Simulation summary

Crystal; Case; Method; Remark; Electric quadrupole coupling constant C_Q of the O-17 nucleus [MHz]; Quadrupolar asymmetry
InGaZnO4 quenched into the amorphous state at 270 K ps⁻¹; "O atom (neighbours Zn at 1.92 Å (which has 3 O), Zn at 1.95 Å (4 O), Zn at 2.05 Å (5 O), In at 2.16 Å (6 O); 2.74 Å from the defect) at interstitial H (charge -1; as H on metal; nearest metals Zn at 1.7 Å, In at 1.8 Å, Ga at 2.5 Å, Zn at 3.3 Å and Zn at 3.3 Å)"; HSE06 on r2SCAN geometries; "such values missed their lab check; a learned potential made the glass; usually not the lowest form at this charge; the sign means little, as η is near 1"; 2.33; 0.91